DFT results

formula	symmetry	method	ΔH_mix relative to La2O3 (P-3m1) and Y2O3 (P-3m1) [meV per atom]
LaY3O6	Cm	HSE06 hybrid DFT	18.87